First-principles data

MACE-MPA-0+D3(BJ) (machine-learned potential) gives ordered PbZr₀.₅Ti₀.₅O₃ in R3m (+1% (0001) biaxial strain) a volume of 13.9 Å3/atom.

PBE predicts that chalcopyrite MgSiN₂ (+2.25% (001) biaxial strain) has a volume of 10.9 Å3/atom.

PBE gives BTaSi₂ in R3m (pressurized to 8 GPa) a volume of 13.3 Å3/atom.

MACE-MPA-0 (machine-learned potential) gives KLaSn2O6 in P4/mmm (at 7.5 GPa) a volume of 13.2 Å3/atom.